Task: estimate the r2SCAN, with independent particles result for Be3Ru (space group #139) (gap: HSE06, wavelength: 193, period: 100, width: 30, height: 150).
Answer: film's refractive index n at 193 nm 2.13 and film's extinction coefficient k at 193 nm 2.25

Q: What does linear response in r2SCAN give for ScMoC2 (space group P63/mmc)?
A: The electron-phonon coupling λ is 2.71.